Ba3Cr4Mn2As6 in I4/mmm | PBE | net magnetic moment: 0.00 μB/atom
CrCuAlSi in P4/nmm | r²SCAN | volume: 12.4 Å³/atom
bismuth nickelate in R3c | r2SCAN+U | largest altermagnetic splitting: 0.12 eV | mean altermagnetic splitting: 0.031 eV | lead of the best altermagnetic order over the best other: 17.0 meV per magnetic atom
V7Ru in P4/mmm | PBEsol | density: 7.35 g/cm³ | states at Fermi level: 1.14 per eV per atom
BaGeN2 in Cmce | PBE | formation energy: -0.49 eV/atom
LuAgSe2 in P212121 | r2SCAN+rVV10 | volume: 23.5 Å³/atom
Dion–Jacobson layered perovskite CsLaTa2O7 | r2SCANh | formation energy: -3.23 eV/atom
tetragonal lanthanum vanadate | r²SCAN | net magnetic moment: 0.00 μB/atom
TlLaCo2O6 in P21 | r2SCAN+U | density: 8.22 g/cm³ | energy above competing phases: 64 meV/atom
CrSeI in F-43m | PBE | net magnetic moment: 1.00 μB/atom
divanadium phosphide in Pnma | r²SCAN | net magnetic moment: 0.00 μB/atom
YAgZn2Te4 in P3m1 | HSE06, on r2SCAN+rVV10's cells | HSE06 gap's slope with pressure: -57.4 meV per GPa
LiMnCoSb in F-43m | PBE | volume: 13.9 Å³/atom
NbRhP in Pnma | r²SCAN | volume: 14.2 Å³/atom
TiMnSn in P4/nmm | r²SCAN | volume: 18.6 Å³/atom
AlMo3O6 in R-3 | r2SCAN+U | density: 6.18 g/cm³ | energy above competing phases: 29 meV/atom